r2SCAN with spin–orbit coupling gives conduction-band electrons in HfIr3B4 [#176] (remark: The undoped crystal's own electrons and holes change the coefficient by 10 μV/K or more up to 10²¹ per cm³ at 300 K, up to 10²¹ at 600 K and up to 10²¹ at 900 K, and the second set's often at heavier doping and lower temperature too. Those values, of which some even have their sign reversed, hang on the overlap, and on giving electrons and holes the same relaxation time. r2SCAN can close a real gap. HSE06 gives these bands no gap) a 900 K Seebeck coefficient when doped to 1e+18 carriers per cubic centimeter of 0 μV/K, a 900 K Seebeck coefficient when doped to 1e+19 carriers per cubic centimeter of 0 μV/K, a 900 K Seebeck coefficient when doped to 1e+20 carriers per cubic centimeter of 1 μV/K and a 900 K Seebeck coefficient when doped to 1e+21 carriers per cubic centimeter of 8 μV/K.
HSE06 with spin–orbit coupling predicts that holes in Sc(NH3)Cl3 [#2] has a 900 K Seebeck coefficient when doped to 1e+18 carriers per cubic centimeter of 781 μV/K, a 900 K Seebeck coefficient when doped to 1e+19 carriers per cubic centimeter of 582 μV/K, a 900 K Seebeck coefficient when doped to 1e+20 carriers per cubic centimeter of 385 μV/K and a 900 K Seebeck coefficient when doped to 1e+21 carriers per cubic centimeter of 195 μV/K.